Computed values

| Formula | System | Theory | Remark | Thermodynamic charge-state transition energy (+6/+5) measured from the valence band top of amorphous InGaZnO₄ [eV] |
|---|---|---|---|---|
| near-interfacial V_O defect with one S atom added, a-HfO₂ on a-InGaZnO₄ | 0.8 Å into the amorphous InGaZnO4 from interface 1 | TASK | one site in one model; a metastable level in HSE06; the passivant doesn't stay bonded at the defect; includes a wider rearrangement of the stack; an unsure charge correction; the same calculation in HSE06 missed its lab check | 1.27 |